{"formula": "deprotonation of [MoO2(H2O)4]²⁺ in water to give [MoO2(OH)(H2O)3]⁺ and H⁺", "xc": "LC-ωPBE-D3(BJ)/SMD//B3LYP-D4 with no outer waters and a literature proton hydration energy", "remark": "the same calculation in ωB97M-V/SMD missed its lab check; the method's mean absolute error on like measurements is 4.1 log units", "pKa at 25 °C": -10.8}
{"formula": "the aqueous equilibrium C3H5O3⁻ ⇌ C3H4O3²⁻ + H⁺", "case": "ligand, in any protonation state: L-lactate", "xc": "PBE0-D3(BJ)/SMD//B3LYP-D4 with no outer waters and a literature proton hydration energy", "remark": "the same calculation in ωB97M-V/SMD missed its lab check; the method's mean absolute error on like measurements is 3.8 log units", "pKa at 25 °C": 29.0}
{"formula": "solution-phase equilibrium [TeOF3(OH)2]⁻ ⇄ [TeO2F3(OH)]²⁻ + H⁺ (solvent: water)", "xc": "ωB97M-V/SMD//B3LYP-D4 with 12 explicit outer waters", "remark": "this method missed its lab check; the method's mean absolute error on like measurements is 1.6 log units", "pKa at 25 °C": 6.1, "standard Gibbs energy of reaction at 25 °C [kJ/mol]": 35.0}
{"formula": "the aqueous equilibrium [Hf(C2O4)(OH)2(H2O)3] ⇌ [Hf(C2O4)(OH)3(H2O)]⁻ + H2O + H⁺", "case": "ligand, in any protonation state: oxalate", "xc": "LC-ωPBE-D3(BJ)/SMD//B3LYP-D4 with no outer waters and a literature proton hydration energy", "remark": "the same calculation in ωB97M-V/SMD missed its lab check; the method's mean absolute error on like measurements is 4.1 log units", "pKa at 25 °C": 2.6}